Zn6GeO8 (Fm-3m, No. 225) by DFT-LDA (remark: doubtful: it includes the strain energy of another functional's geometry) → ΔHf -1.72 eV per atom
RbKPdH2 (I4mm, No. 107) by PBEsol on HSE06 bands + spin-orbit coupling → electron mobility averaged over all directions at room temperature 47.41 cm²/(V s), 300 K electron mobility parallel to the basal plane 59.73 cm²/(V s), c-axis component of the electron mobility tensor at room temperature 22.77 cm²/(V s)
AgCuGa2O4 (P-6m2, No. 187), at 3 GPa by PBEsol+U → computed smallest direct gap 2.162 eV
RaAuSeF (P4/nmm, No. 129) by r2SCAN meta-GGA → density 9.204 g cm⁻³, mean nearest-neighbor separation 2.752 Å, lattice parameter a 4.486 Å, unit cell dimension c 9.341 Å, ⟨dNN⟩ (Se site, 4-fold coordination) 2.772 Å